## osmium platinum oxide OsPtO4 (Cmmm, no. 65)
PBE results
heat of formation: -0.72 eV atom⁻¹

## scandium aluminate (ScAlO3) (C2/m, no. 12)
r2SCAN results
remark: doubtful: it includes the strain energy of another functional's geometry
heat of formation: -3.51 eV atom⁻¹

## Mo3Se4S2, two-dimensional (2D) nanosheet
PET-OMat-S (machine-learned potential) results
heat of formation: -0.76 eV atom⁻¹

## dinickel boride (Ni2B) (I4/mcm, no. 140)
PBE+rVV10L results
remark: doubtful: it includes the strain energy of another functional's geometry
heat of formation: -0.30 eV atom⁻¹
measured: formation enthalpy -63.8 kJ/mol, or -0.22 eV/atom (tetragonal, 298 K)

## GeSiSO3 (P1, no. 1)
r2SCAN results
heat of formation: -1.91 eV atom⁻¹

## Cu2NI (I-4m2)
LDA results
heat of formation: 0.16 eV atom⁻¹

## ThCr2Si2-type BaPd2As2 (I4/mmm)
PBEsol results
heat of formation: -0.76 eV atom⁻¹

## strontium titanium vanadium oxide Sr2TiVO6 (P4/mmm, no. 123)
PBE results
heat of formation: -2.95 eV atom⁻¹